{"formula": "Na3PuBr7 (sodium plutonium bromide)", "sg": "Cm", "xc": "r2SCAN+rVV10", "volume [Å³ per atom]": 31.8}
{"formula": "Ba2Cu2SbO6", "sg": "C2/m", "xc": "DFT-r2SCAN", "volume [Å³ per atom]": 14.7}
{"formula": "Na3US4", "sg": "Cmmm", "xc": "DFT-r2SCAN", "volume [Å³ per atom]": 22.6}
{"formula": "Y2NiAg", "sg": "Amm2", "xc": "DFT-r2SCAN", "volume [Å³ per atom]": 22.4}
{"formula": "SrPd2Ge (strontium palladium germanide)", "sg": "Pnma", "xc": "DFT-r2SCAN", "volume [Å³ per atom]": 20.0}
{"formula": "YScW2C3 (yttrium scandium tungsten carbide)", "sg": "Cm", "xc": "DFT-r2SCAN", "volume [Å³ per atom]": 13.9}
{"formula": "VW2B2 (vanadium tungsten boride)", "sg": "P4/mbm", "xc": "DFT-r2SCAN", "volume [Å³ per atom]": 10.8}
{"formula": "YIr3Al2 intermetallic", "sg": "P6/mmm", "xc": "DFT-r2SCAN", "volume [Å³ per atom]": 16.9}